compound	space group	system	theory	remark	result	lab value
NbCr2Si6	C222	+2% biaxial strain in the (001) plane	DFT-LDA	-	D(E) averaged from about 0.2 eV below to about 0.2 eV above E_F 0.430 states/eV per atom	-
hafnium tantalum niobium carbide (HfTa2Nb2C5)	#8	-	r²SCAN	-	D(E) averaged from about 0.2 eV below to about 0.2 eV above E_F 0.298 states/eV per atom	-
titanium tantalum carbide (TiTaC2)	#59	+3% shear strain between [001] and [100]	GGA-PBEsol	-	D(E) averaged from about 0.2 eV below to about 0.2 eV above E_F 0.300 states/eV per atom; E(ε) − E(0) 7.948 meV atom⁻¹; shear stress 8.007 GPa	-
Bi2Sb2As3Br3	Cm	-3.6% uniaxial strain along [010], other dimensions held	DFT-LDA	-	D(E) averaged from about 0.2 eV below to about 0.2 eV above E_F 0.280 states/eV per atom	-
L10 PtPd	#123	-1.5% biaxial strain in the (001) plane, other dimensions held	vdW-DF-C09	-	D(E) averaged from about 0.2 eV below to about 0.2 eV above E_F 1.736 states/eV per atom; E(ε) − E(0) 11.35 meV atom⁻¹; half-trace of the in-plane stress tensor (compression negative) -8.745 GPa	-
indium telluride (In2Te3)	-	two-dimensional structure, +1.5% biaxial strain in its plane	r²SCAN+D3(BJ)	-	D(E) averaged from about 0.2 eV below to about 0.2 eV above E_F 0.273 states/eV per atom	-
PdCoB2	Pmn21	-	DFT-LDA	-	D(E) averaged from about 0.2 eV below to about 0.2 eV above E_F 0.458 states/eV per atom	-
B2AlP2N	#156	-	GGA-PBEsol	-	D(E) averaged from about 0.2 eV below to about 0.2 eV above E_F 0.258 states/eV per atom	-
Ti2HfCN2	#44	-	MS2	-	D(E) averaged from about 0.2 eV below to about 0.2 eV above E_F 0.342 states/eV per atom	-
HfNiGe2Si2	#5	-	GGA-PBEsol	-	D(E) averaged from about 0.2 eV below to about 0.2 eV above E_F 0.496 states/eV per atom	-
cadmium tin arsenide (CdSnAs2)	#166	-	GGA-PBEsol	-	D(E) averaged from about 0.2 eV below to about 0.2 eV above E_F 0.552 states/eV per atom; avg. Fermi velocity v_F 7.907 10⁵ m/s; Voigt–Reuss–Hill shear modulus 27.82 GPa; isotropic Young's modulus in the Voigt–Reuss–Hill (VRH) scheme 74.10 GPa; structural energy difference relative to the I-42d form 80.50 meV atom⁻¹; Hill-averaged Poisson ratio 0.332	CdSnAs2 (I-42d): Young's modulus 75 GPa
Au3In4Sn2	P-3m1	+1.5% uniaxial strain along [0001]	GGA-PBE	-	D(E) averaged from about 0.2 eV below to about 0.2 eV above E_F 0.372 states/eV per atom	-
intermetallic Mn6IrNi	#123	-	GGA-PBE	-	D(E) averaged from about 0.2 eV below to about 0.2 eV above E_F 1.314 states/eV per atom; DOS spin polarization near E_F 6.38 %; largest local spin magnetic moment μ_spin 0.637 μB	-
TaOS	#65	-	revTPSS	-	D(E) averaged from about 0.2 eV below to about 0.2 eV above E_F 0.465 states/eV per atom	-
InS	Fm-3m	on the lattice of InSe	GGA-PBEsol	-	D(E) averaged from about 0.2 eV below to about 0.2 eV above E_F 0.543 states/eV per atom; avg. Fermi velocity v_F 7.141 10⁵ m/s; C11 30.46 GPa; C12 41.36 GPa; C44 19.47 GPa	-
tantalum indium selenide (TaInSe2)	#187	on the lattice of TaInS2	r²SCAN+rVV10	-	D(E) averaged from about 0.2 eV below to about 0.2 eV above E_F 0.286 states/eV per atom; avg. Fermi velocity v_F 4.028 10⁵ m/s	-
PbGe2C	#160	-1.6% biaxial strain in the (11-20) plane	GGA-PBEsol	-	D(E) averaged from about 0.2 eV below to about 0.2 eV above E_F 0.092 states/eV per atom; E(ε) − E(0) 5.502 meV atom⁻¹; half-trace of the in-plane stress tensor (compression negative) -2.673 GPa	-
intermetallic Ni3Zn3In2	#25	-	rSCAN	-	D(E) averaged from about 0.2 eV below to about 0.2 eV above E_F 0.503 states/eV per atom	-
In4NPAs2	#160	-	GGA-PBE	-	D(E) averaged from about 0.2 eV below to about 0.2 eV above E_F 0.101 states/eV per atom	-
lead cadmium hydride (PbCdH4)	#123	-	r²SCAN	-	D(E) averaged from about 0.2 eV below to about 0.2 eV above E_F 0.079 states/eV per atom	-
Si4GeC3	Cm	-	revPBE	-	D(E) averaged from about 0.2 eV below to about 0.2 eV above E_F 0.133 states/eV per atom	-
HfTi3Si4	Pmmm	-	LAK	doubtful: the k-mesh, or the interpolation on it, may be too coarse	D(E) averaged from about 0.2 eV below to about 0.2 eV above E_F 0.496 states/eV per atom	-
tungsten rhenium oxide (WReO6)	#123	-	r²SCAN	-	D(E) averaged from about 0.2 eV below to about 0.2 eV above E_F 0.177 states/eV per atom	-
beta-V2N	#162	-	GGA-PBEsol	-	D(E) averaged from about 0.2 eV below to about 0.2 eV above E_F 0.547 states/eV per atom	-